{"formula": "ordered Mg0.5Zn0.5S", "sg": "P-4m2", "xc": "hybrid DFT (HSE06)", "volume [Å³ per atom]": 21.4}